DFT results

Crystal  Symmetry  Case  Method  Remark  ¹⁷⁷Hf HFC principal value A_ii (lowest in magnitude) [MHz]  Intermediate-magnitude principal value of the ¹⁷⁷Hf hyperfine tensor [MHz]  Principal component of A(¹⁷⁷Hf) with the largest absolute value [MHz]
monoclinic HfO2  P21/c  Sr on Hf's site next to interstitial Cu, charge +2, spin 1/2, about C1 symmetry, nucleus: Hf with 7 O at 2.01 to 2.45 Å, 2.04 Å from the atom with the most spin  HSE06  the isotropic part lacks core polarization  -22.2  -23.4  -25.8